{"formula": "tetragonal AlAuBa2O4", "sg": "P4/mmm", "xc": "MACE-MPA-0 (machine-learned potential)", "shear modulus (Hill average) [GPa]": 41.34, "Young's modulus (Hill average) [GPa]": 108.0, "elastic constant C11 [GPa]": 142.2, "elastic constant C12 [GPa]": 79.24, "elastic constant C13 [GPa]": 64.59, "elastic constant C33 [GPa]": 133.9}
{"formula": "monoclinic AuBaNaSeTe", "sg": "P2", "xc": "PET-OMat-S (machine-learned potential)", "shear modulus (Hill average) [GPa]": 8.23, "Young's modulus (Hill average) [GPa]": 22.16, "highest zone-centre vibration of the computed cell [cm⁻¹]": 214.5, "energy of mixing from NaAuBaSe2 and NaAuBaTe2 in the P2/c structure [meV/atom]": 7.319, "Poisson's ratio (Hill average)": 0.346, "longitudinal speed of sound in a polycrystal [km/s]": 2.520}
{"formula": "orthorhombic Nb2Pd3Zn6Zr", "sg": "Imm2", "xc": "PET-MAD-S 1.6 (machine-learned potential)", "shear modulus (Hill average) [GPa]": 35.18, "Young's modulus (Hill average) [GPa]": 97.40, "Poisson's ratio (Hill average)": 0.384, "longitudinal speed of sound in a polycrystal [km/s]": 4.591, "transverse speed of sound in a polycrystal [km/s]": 1.991, "elastic Debye temperature [K]": 269.1}
{"formula": "wolframite-type scandium orthoniobate", "sg": "P2/c", "xc": "DFT (r2SCAN)", "shear modulus (Hill average) [GPa]": 69.20, "Young's modulus (Hill average) [GPa]": 183.9, "Poisson's ratio (Hill average)": 0.329, "longitudinal speed of sound in a polycrystal [km/s]": 7.539, "transverse speed of sound in a polycrystal [km/s]": 3.804}
{"formula": "chalcopyrite MgSiAs2", "sg": "I-42d", "xc": "DFT-PBEsol", "shear modulus (Hill average) [GPa]": 27.00, "Young's modulus (Hill average) [GPa]": 70.82, "elastic constant C11 [GPa]": 99.38, "elastic constant C12 [GPa]": 45.88, "elastic constant C13 [GPa]": 53.19, "elastic constant C33 [GPa]": 68.03}
{"formula": "tetragonal ordered TiGa0.2Al0.8", "sg": "P4/mmm", "xc": "PET-MAD-S 1.6 (machine-learned potential)", "shear modulus (Hill average) [GPa]": 69.54, "Young's modulus (Hill average) [GPa]": 173.1, "elastic constant C11 [GPa]": 209.2, "elastic constant C12 [GPa]": 45.53, "elastic constant C13 [GPa]": 84.55, "elastic constant C33 [GPa]": 169.0}
{"formula": "tetragonal CuRhScSi2", "sg": "I-4m2", "xc": "SevenNet-l3i5 (machine-learned potential)", "shear modulus (Hill average) [GPa]": 41.88, "Young's modulus (Hill average) [GPa]": 114.7, "elastic constant C11 [GPa]": 176.1, "elastic constant C12 [GPa]": 125.7, "elastic constant C13 [GPa]": 121.4, "elastic constant C33 [GPa]": 229.1}
{"formula": "tetragonal Ca2CuSr", "sg": "P4mm", "xc": "PET-OMat-S (machine-learned potential)", "shear modulus (Hill average) [GPa]": 10.79, "Young's modulus (Hill average) [GPa]": 27.44, "elastic constant C11 [GPa]": 43.48, "elastic constant C12 [GPa]": 7.02, "elastic constant C13 [GPa]": 12.42, "elastic constant C33 [GPa]": 30.16}